Computed values

At the DFT (r2SCAN) level, Ga2InN2As [#8] shows a unit-cell edge length a of 6.207 Å, a b lattice parameter of 10.56 Å, a cell length c of 3.561 Å, a mass density of 6.206 g/cm^3, an average nearest-neighbor distance ⟨d_NN⟩ of 2.070 Å and an average bond length from In to its 2 closest atoms of 2.193 Å.
At the DFT (r2SCAN) level, Mo4V [#166] shows a unit-cell edge length a of 4.405 Å, a cell length c of 13.50 Å, a mass density of 9.544 g/cm^3 and an average nearest-neighbor distance ⟨d_NN⟩ of 2.684 Å.
At the DFT (r2SCAN) level, Sc2TiAuC [P4/mmm] (at 4 GPa) shows a unit-cell edge length a of 4.458 Å, a cell length c of 4.076 Å, a mass density of 7.109 g/cm^3, an average nearest-neighbor distance ⟨d_NN⟩ of 2.311 Å and an average of the 2 shortest interatomic distances from the Ti site of 2.038 Å.
At the hybrid DFT (HSE06) level, In4RbI5 [#87] (+0.75% biaxial strain in the (001) plane) shows a unit-cell edge length a of 11.34 Å, a cell length c of 7.112 Å, a mass density of 4.279 g/cm^3, an average nearest-neighbor distance ⟨d_NN⟩ of 3.498 Å, a shortest Rb–X distance (X in the first shell) of 3.556 Å and a longest Rb bond length in the first coordination shell of 3.701 Å.